Calculated properties

K4Na2PBi in P-6m2, hexagonal | WC | ΔHf: -0.40 eV per atom